Computed values

| Formula | Space group | Theory | Result |
|---|---|---|---|
| Mg2ZnIn | P4/mmm | r2SCAN | ρλ product along the least favorable axis 8.78 ×10⁻¹⁶ Ω m² |
| La2Ni2Cu intermetallic | P4/mbm, tetragonal | r2SCAN | ρλ product along the least favorable axis 15.6 ×10⁻¹⁶ Ω m² |
| Ca4GaBi | C2/c | r2SCAN | ρλ product along the least favorable axis 320 ×10⁻¹⁶ Ω m²; transport spin polarisation 2 % |
| La6Ir3Au2 intermetallic | C2/m, monoclinic | r2SCAN | ρλ product along the least favorable axis 43.1 ×10⁻¹⁶ Ω m² |
| strontium rhodium phosphide (SrRh2P2) | I4/mmm, tetragonal | r2SCAN | ρλ product along the least favorable axis 17.9 ×10⁻¹⁶ Ω m² |
| Ca6Rh2Ag intermetallic | Immm, orthorhombic | r2SCAN | ρλ product along the least favorable axis 35.5 ×10⁻¹⁶ Ω m²; transport spin polarisation 12 % |
| Sr2In4Ga3Al | P-4m2 | r2SCAN | ρλ product along the least favorable axis 67.3 ×10⁻¹⁶ Ω m² |
| Tb2Tl intermetallic | Pmmn, orthorhombic | r2SCAN | ρλ product along the least favorable axis 49.1 ×10⁻¹⁶ Ω m²; transport spin polarisation 19 % |
| neptunium osmium silicide (NpOs2Si2) | I4/mmm, tetragonal | r2SCAN | ρλ product along the least favorable axis 19.3 ×10⁻¹⁶ Ω m²; transport spin polarisation -9 % |
| LaNi4CuGa2 | R-3m | r2SCAN | ρλ product along the least favorable axis 19.3 ×10⁻¹⁶ Ω m² |
| Ca3CuAl3 | C2/m | r2SCAN | ρλ product along the least favorable axis 34.2 ×10⁻¹⁶ Ω m² |
| Pt2TaGa | P63/mmc | r2SCAN | ρλ product along the least favorable axis 22.6 ×10⁻¹⁶ Ω m² |
| Ti2Co2Zn intermetallic | P4/mbm, tetragonal | r2SCAN | ρλ product along the least favorable axis 15.2 ×10⁻¹⁶ Ω m² |
| Ir2Zn3 intermetallic | C2/m, monoclinic | r2SCAN | ρλ product along the least favorable axis 17.4 ×10⁻¹⁶ Ω m² |
| Pt12Al3Sb | P4/mmm | r2SCAN | ρλ product along the least favorable axis 71.0 ×10⁻¹⁶ Ω m² |
| ScHf5Zr3 intermetallic | P63/mcm, hexagonal | r2SCAN | ρλ product along the least favorable axis 26.4 ×10⁻¹⁶ Ω m² |
| Sc3Pd4Al intermetallic | I4/mmm, tetragonal | r2SCAN | ρλ product along the least favorable axis 11.6 ×10⁻¹⁶ Ω m² |
| Pd7AsP2 | I4/mmm, tetragonal | r2SCAN | ρλ product along the least favorable axis 84.1 ×10⁻¹⁶ Ω m² |
| lanthanum ruthenium silicide (La2Ru3Si5) | Ibam, orthorhombic | r2SCAN | ρλ product along the least favorable axis 68.3 ×10⁻¹⁶ Ω m² |
| CoRhIr6 intermetallic | P4/mmm, tetragonal | r2SCAN | ρλ product along the least favorable axis 8.82 ×10⁻¹⁶ Ω m² |
| Ca3Rh2Bi3 intermetallic | Cmcm, orthorhombic | r²SCAN+rVV10 | ρλ product along the least favorable axis 36.3 ×10⁻¹⁶ Ω m² |
| yttrium cobalt indium carbide (Y2CoInC) | P4/mmm, tetragonal | r2SCAN | ρλ product along the least favorable axis 26.7 ×10⁻¹⁶ Ω m² |
| LaMg6Ag4 | P-6m2 | r2SCAN | ρλ product along the least favorable axis 19.3 ×10⁻¹⁶ Ω m² |
| Ca2GaSn | P21/m | r2SCAN | ρλ product along the least favorable axis 81.8 ×10⁻¹⁶ Ω m² |